Sr$_{\mathrm{Ga}}$ in zinc-blende GaSb was studied in DD-RSH-CAM, where its d$_{NN}$(Sr–Sb) at q = +1 equals 3.09 Å, its Sr off-site displacement, q = +1 equals 1.43 Å, its d$_{NN}$(Sr–Sb) at q = 0 equals 3.07 Å, its Sr off-site displacement, q = 0 equals 1.39 Å, its d$_{NN}$(Sr–Sb) at q = -1 equals 2.98 Å and its Sr off-site displacement, q = -1 equals 2.07 Å.